We ran GGA-PBEsol on ZnLaScCd (space group I-4m2) (on the lattice of MgLaScCd) and found that its DOS near E_F (about ±0.2 eV) is 1.329 states/eV per atom and its ⟨v_F⟩ is 2.397 10⁵ m/s.
When orthorhombic ordered Nb0.5Ta1.5Si (space group Fmm2) (fixed HfTa3Si2 cell) is calculated with r²SCAN, the DOS near E_F (about ±0.2 eV) is 0.537 states/eV per atom and the (ρλ)_avg over directions is 17.82 10⁻¹⁶ Ω m².